r²SCAN predicts that Tl2CdPbS4 (I-42m) has a ρ_calc of 6.704 g/cc, an average nearest-neighbor distance of 2.739 Å, an a-axis lattice constant of 7.878 Å, a length of lattice vector c of 6.837 Å and an average distance from the Pb site to its 4 nearest neighbors of 2.521 Å.
r²SCAN predicts that PtSn4 (P3_121) has a ρ_calc of 9.169 g/cc, an average nearest-neighbor distance of 2.820 Å, an a-axis lattice constant of 6.917 Å, a length of lattice vector c of 8.784 Å and an average distance from the Pt site to its 8 nearest neighbors of 2.834 Å.
r²SCAN predicts that CoNiAl2 (Pmma) has a ρ_calc of 6.201 g/cc, an average nearest-neighbor distance of 2.451 Å, an a-axis lattice constant of 4.039 Å, a cell parameter along the b axis of 2.814 Å, a length of lattice vector c of 8.086 Å and an average distance from the Co site to its 14 nearest neighbors of 2.619 Å.
r²SCAN predicts that YAlN2 (C2/m) has a ρ_calc of 5.073 g/cc, an average nearest-neighbor distance of 2.155 Å, an a-axis lattice constant of 10.58 Å, a cell parameter along the b axis of 3.184 Å, a length of lattice vector c of 5.674 Å and a ∠(a, c) of the conventional cell of 99.57 °.
r²SCAN gives BGa3Al3Sb7 (R3m) a ρ_calc of 4.939 g/cc, an average nearest-neighbor distance of 2.584 Å, an a-axis lattice constant of 4.274 Å, a length of lattice vector c of 73.52 Å and an average distance from the B site to its 4 nearest neighbors of 2.492 Å.
r²SCAN gives ZrCu3S4 (P-43m) a ρ_calc of 3.991 g/cc, an average nearest-neighbor distance of 2.397 Å, an a-axis lattice constant of 5.547 Å and an average distance from the Cu site to its 4 nearest neighbors of 2.400 Å.
GGA-PBEsol gives BaMn2PBi (I4mm) (remark: not the ground state) a ρ_calc of 7.621 g/cc, an average nearest-neighbor distance of 2.540 Å, an a-axis lattice constant of 3.854 Å, a length of lattice vector c of 14.29 Å and an average distance from the Bi site to its 4 nearest neighbors of 2.660 Å.
GGA-PBEsol predicts that FeHg2Al3Ga3 (P-62m) has a ρ_calc of 8.072 g/cc, an average nearest-neighbor distance of 2.553 Å, an a-axis lattice constant of 7.230 Å, a length of lattice vector c of 3.395 Å and an average distance from the Hg site to its 9 nearest neighbors of 2.861 Å.
HSE predicts that Cu2ZnGeS2Se2 (C2) has a ρ_calc of 4.960 g/cc, an average nearest-neighbor distance of 2.310 Å, an a-axis lattice constant of 12.24 Å, a cell parameter along the b axis of 5.439 Å, a length of lattice vector c of 5.451 Å and a ∠(a, c) of the conventional cell of 116.0 °.
r²SCAN gives Ni2CoSi (F-43m) a ρ_calc of 8.187 g/cc, an average nearest-neighbor distance of 2.379 Å, an a-axis lattice constant of 5.494 Å and an average distance from the Ni site to its 8 nearest neighbors of 2.379 Å.
r²SCAN predicts that ordered Os2Si1.5Ge1.5 (C222) has a ρ_calc of 11.93 g/cc, an average nearest-neighbor distance of 2.390 Å, an a-axis lattice constant of 8.051 Å, a cell parameter along the b axis of 8.086 Å, a length of lattice vector c of 9.093 Å and a d_avg (Os site to first-shell neighbours) of 2.603 Å.
HSE predicts that CuAgGa2S3Te (Cm) has a ρ_calc of 4.999 g/cc, an average nearest-neighbor distance of 2.381 Å, a cell parameter along the b axis of 7.923 Å, a length of lattice vector c of 6.957 Å and a ∠(a, c) of the conventional cell of 122.5 °.
GGA-PBEsol predicts that FeCoAl2 (P4/mmm) has a ρ_calc of 6.165 g/cc, an average nearest-neighbor distance of 2.451 Å, an a-axis lattice constant of 2.831 Å, a length of lattice vector c of 5.670 Å and an average distance from the Co site to its 14 nearest neighbors of 2.618 Å.
GGA-PBEsol predicts that In2Al6N4Sb3As (Cm) has a ρ_calc of 4.638 g/cc, an average nearest-neighbor distance of 2.142 Å, an a-axis lattice constant of 12.91 Å, a cell parameter along the b axis of 8.183 Å, a length of lattice vector c of 6.328 Å and a ∠(a, c) of the conventional cell of 108.0 °.
r²SCAN gives In4Al3P4Bi3 (R3m) a ρ_calc of 5.422 g/cc, an average nearest-neighbor distance of 2.545 Å, an a-axis lattice constant of 4.297 Å, a length of lattice vector c of 74.17 Å and an average distance from the Bi site to its 4 nearest neighbors of 2.754 Å.
GGA-PBEsol predicts that GaSe (Pnnm) has a ρ_calc of 5.515 g/cc, an average nearest-neighbor distance of 2.476 Å, an a-axis lattice constant of 4.606 Å, a cell parameter along the b axis of 10.10 Å, a length of lattice vector c of 3.850 Å and an average distance from the Ga site to its 4 nearest neighbors of 2.496 Å. When GaSe (hexagonal (lamellar)) is measured, the density is 5.01 g/cm³.